transition-state theory on HSE06-D3(BJ)//r2SCAN+rVV10 run on alpha-cristobalite SiO2 (101) surface, single silanol coverage 4.9 /nm², reaction O-Si(nPr)(OMe)2* + H2O + H2O → O-Si(nPr)(OH)(OMe)* + MeOH + H2O (co-reactant's ligand exchange; following O-H* + Si(nPr)(OMe)3 → O-Si(nPr)(OMe)2* + MeOH; the grafted Si is bonded to one O of the surface), 1.63 nm² surface cell (remark: r2SCAN+rVV10 missed its lab check on barriers) finished: base-10 logarithm of the rate constant (s⁻¹) at 100 °C, with the adsorbed state as the initial state = -8.1, base-10 logarithm of the rate constant (s⁻¹) at 200 °C, with the adsorbed state as the initial state = -4.0, base-10 logarithm of the rate constant (s⁻¹) at 300 °C, with the adsorbed state as the initial state = -1.3, base-10 logarithm of the rate constant (s⁻¹) at 400 °C, with the adsorbed state as the initial state = 0.6
transition-state theory on HSE06-D3(BJ)//r2SCAN+rVV10 run on otherwise unpassivated Si(001)-(2×1), reaction SiH2* → Si* + H2(g) (elimination from an adsorbed fragment; the group's H leaves with one of its own H atoms) bridging neighbouring atoms of two dimers in one row (Si and Si), 2.36 nm² surface cell (remark: not checked against measurements; the reference surface relaxed to a lower form) finished: log10 of k in 1/s for the activated step at a temperature of 400 °C = -0.7, log10 of k in 1/s for the activated step at a temperature of 600 °C = 2.6, log10 of k in 1/s for the activated step at a temperature of 800 °C = 4.7, log10 of k in 1/s for the activated step at a temperature of 1000 °C = 6.1
transition-state theory on RPBE//r2SCAN+rVV10 run on otherwise H-saturated Si(001)(2×1), reaction I* + H* → HI(g) (recombinative desorption) at the two atoms of one dimer (Ge-I and Ge-H), 2.36 nm² surface cell (remark: r2SCAN+rVV10 missed its lab check on barriers; a lower path may exist; a spin crossing wasn't calculated) finished: log10 of k in 1/s for the activated step at a temperature of 400 °C = -1.6, log10 of k in 1/s for the activated step at a temperature of 600 °C = 2.0, log10 of k in 1/s for the activated step at a temperature of 800 °C = 4.3, log10 of k in 1/s for the activated step at a temperature of 1000 °C = 5.9
transition-state theory on HSE06-D3(BJ)//r2SCAN+rVV10 run on β-Si3N4(0001) bearing 6.0 NH2 groups and 6.0 NH groups per nm², reaction N-MoCl4* + NH3 → N-MoCl3(NH2)* + HCl (co-reactant's ligand exchange; following N-H* + MoCl5 → N-MoCl4* + HCl; the grafted Mo is bonded to one N of the surface; one surface proton has also moved), 1.50 nm² surface cell (remark: r2SCAN+rVV10 missed its lab check on barriers; the products lie above the transition state) finished: base-10 logarithm of the rate constant (s⁻¹) at 300 °C, with the adsorbed state as the initial state = 3.0, base-10 logarithm of the rate constant (s⁻¹) at 400 °C, with the adsorbed state as the initial state = 4.6
transition-state theory on HSE06-D3(BJ)//r2SCAN+rVV10 run on Ge(100)-(2×1):H with one H per dimer atom, etch step (*Ge)2(*GeH)GeH + H2O(g) + H2O(g) → (*Ge)2(*GeH)Ge(OH) + H2(g) + H2O(g) (H2O replacing H, with a second H2O as the proton's relay), 1.28 nm² surface cell (remark: r2SCAN+rVV10 missed its lab check on barriers) finished: log10 of the forward rate constant (s⁻¹) at 25 °C, starting from the adsorbed reactant = -17.1, log10 of the forward rate constant (s⁻¹) at 250 °C, starting from the adsorbed reactant = -5.6, log10 of the forward rate constant (s⁻¹) at 600 °C, starting from the adsorbed reactant = 0.5